Compound; Space group; Theory; Incompressibility [GPa]
TiGaCl6; R-3; SevenNet-0 (machine-learned potential); 19
CaCo2Si2; I4/mmm; PET-OMat-S (machine-learned potential); 110